DFT results

trigonal Mg4Rh2Ag3 (#164) / LDA / D(E) averaged from about 0.2 eV below to about 0.2 eV above E_F: 0.318 states/eV per atom
tetragonal Sc5Sb4S (0 0 1) (#139), 14.2 Å thin film / r²SCAN+D3(BJ)-ATM+SOC / D(E) averaged from about 0.2 eV below to about 0.2 eV above E_F: 0.256 states/eV per atom
tetragonal LaRuCoB2 (1 0 0) (#119), 9.4 Å thin film / r2SCAN / D(E) averaged from about 0.2 eV below to about 0.2 eV above E_F: 0.460 states/eV per atom
tetragonal ZrPS (#129) / mBEEF / D(E) averaged from about 0.2 eV below to about 0.2 eV above E_F: 0.296 states/eV per atom